Simulation summary

| formula | case | functional | remark | result |
|---|---|---|---|---|
| one antimony atom incorporated on the titanium sublattice of TiSi at 3.1 Å below the Si/Ti-terminated (210) face | in the b < c < a setting | r2SCAN+rVV10 on rescaled rev-vdW-DF2 geometries | the same calculation in rev-vdW-DF2 missed its lab check on pure metals | reaction energy of Sb-for-Ti substitution by SbH3 gas, with 3/2 H2(g) and solid Ti as by-products 3.18 eV; E_segr from a like site at 5.1 Å depth to this site (negative if exothermic) -0.85 eV |
| H_Si defect 3.5 Å beneath the Ni-terminated (100) surface of δ-Ni2Si | axis setting b < a < c, H sits beside the vacancy centre, formation of the vacancy included | RPBE on rescaled rev-vdW-DF2 geometries | the same calculation in rev-vdW-DF2 missed its lab check on pure metals; the clean slab may be magnetic | substitutional formation energy of H on the Si site relative to ½ H2(g) and bulk Si 2.03 eV |
| scandium incorporated at one lattice site of the silicon plane that terminates the (112) surface of tetragonal MoSi2 | - | r2SCAN+rVV10 on rescaled rev-vdW-DF2 geometries | the same calculation in rev-vdW-DF2 missed its lab check on pure metals | substitution energy E_sub (Sc on the Si site, elemental solid reference states) -1.12 eV; E_segr from a like site at 4.4 Å depth to this site (negative if exothermic) -2.03 eV |
| single Ir_Si substitution 5.1 Å below the Si-terminated (021) surface of C49-TiSi2 | lattice constants in the order a < c < b | r2SCAN+rVV10 on rescaled rev-vdW-DF2 geometries | the same calculation in rev-vdW-DF2 missed its lab check on pure metals; the real surface would probably be partly covered by its own adatoms | substitution energy E_sub (Ir on the Si site, elemental solid reference states) 0.14 eV |
| one sulfur atom incorporated on the titanium sublattice of Ti5Si3 at 3.8 Å below the Si/Ti-terminated (0001) face | - | RPBE on rescaled rev-vdW-DF2 geometries | the same calculation in rev-vdW-DF2 missed its lab check on pure metals | substitution energy of S for Ti (S referenced to gas-phase H2S minus H2, Ti to solid Ti) 2.91 eV |
| single Pd-for-Mo substitution 0.6 Å under the terminating Si plane of Mo3Si(110) | - | BEEF-vdW on rescaled rev-vdW-DF2 geometries | the same calculation in rev-vdW-DF2 missed its lab check on pure metals | substitution energy E_sub (Pd on the Mo site, elemental solid reference states) -0.11 eV; E_segr from a like site at 4.1 Å depth to this site (negative if exothermic) -1.45 eV |
| V substituting for Zr in amorphous Ru50Zr50 | unweighted average over sites | PBEsol on r2SCAN geometries | not checked against measurements; a learned potential made the glass; only 1 site gave a value | E_sub (vs. bulk V and bulk Zr) 1.22 eV |
| H in place of one Mo atom 4.4 Å below the Mo(110) surface | H sits at the side of the vacancy, whose formation is included | r2SCAN+rVV10 on rescaled rev-vdW-DF2 geometries | the same calculation in rev-vdW-DF2 missed its lab check on pure metals | substitutional formation energy of H on the Mo site relative to ½ H2(g) and bulk Mo 2.71 eV |
| Bi_Ta in a-TaC | unweighted average over sites | PBEsol on r2SCAN geometries | not checked against measurements; a learned potential made the glass | E_sub (vs. bulk Bi and bulk Ta) 4.92 eV |
| Zn in place of one Zr atom 1.1 Å below the Si-terminated ZrSi2(021) surface | axes c < a < b, Zn relaxes off the site | r2SCAN+rVV10 on rescaled rev-vdW-DF2 geometries | the same calculation in rev-vdW-DF2 missed its lab check on pure metals | substitution energy E_sub (Zn on the Zr site, elemental solid reference states) 3.18 eV; E_segr from a like site at 4.6 Å depth to this site (negative if exothermic) -1.08 eV |
| Si substituting for one N atom 2.1 Å below the (100) surface of TiN | - | BEEF-vdW on rescaled rev-vdW-DF2 geometries | the same calculation in rev-vdW-DF2 missed its lab check on pure metals | substitutional energy of Si in place of N (Si from bulk Si, N to NH3 gas − 3/2 H2) 5.35 eV |
| Al-terminated Al3Ti(110) surface with one Al atom at 4.0 Å depth replaced by Zr | - | r2SCAN+rVV10 on rescaled rev-vdW-DF2 geometries | the same calculation in rev-vdW-DF2 missed its lab check on pure metals | substitution energy E_sub (Zr on the Al site, elemental solid reference states) 0.53 eV |